Calculated properties

- nitrided SiO₂/Si(001), Si atom (bonded to 4 O at 1.60 to 1.65 Å; 5.8 Å into the amorphous SiO2 from the interface) in a stack: hybrid DFT (HSE06) (remark: one small model of the interface) Si IAO charge (ground state) 1.84 e